Computed values

With rev-vdW-DF2//r2SCAN+rVV10, we obtain for the reaction La* + 3 Cl* + 2 PMe3(g) → La vacancy + LaCl3(PMe3)2(g) at a top La atom (originally bonded to 8 Cl) on LaCl3(10-10) (1.96 nm² cell) (remark: not checked against measurements) an overall reaction energy per atom removed of 2.44 eV.

With harmonic transition-state theory on r2SCAN+rVV10//rev-vdW-DF2, we obtain for the reaction W((CH3)3CN)2(N(CH3)2)2* → W((CH3)3CN)2(CH3NCH2)(N(CH3)2)* + H* on W(110) (remark: the same calculation in rev-vdW-DF2 missed its lab check on barriers) a log10 k_f(200 °C) in s⁻¹ of 8.6, a log10 k_f(300 °C) in s⁻¹ of 9.3, a log10 k_f(400 °C) in s⁻¹ of 9.9, a log10(k_rev/s⁻¹) at 300 °C, per site at unit coverages of -3.5 and a log10 of the reactive sticking probability at 300 °C of 0.0.